{"compound": "shorted capacitor of polar (Pca21) Hf0.5Zr0.5O2 (001) on Ti-ended TiN(111) and under Pd(111)", "system": "8 cation planes thick, ordered alloy, rock-salt TiN and fcc Pd strained to fit the film, abrupt single-domain model, polarization counted from cubic fluorite", "method": "r²SCAN+rVV10", "remark": "not checked against measurements", "lower principal strain of the bottom electrode to fit the film (positive if tensile) [%]": 1.2, "higher principal strain of the bottom electrode to fit the film (positive if tensile) [%]": 1.4, "lower principal strain of the top electrode to fit the film (positive if tensile) [%]": -4.9, "higher principal strain of the top electrode to fit the film (positive if tensile) [%]": 5.4}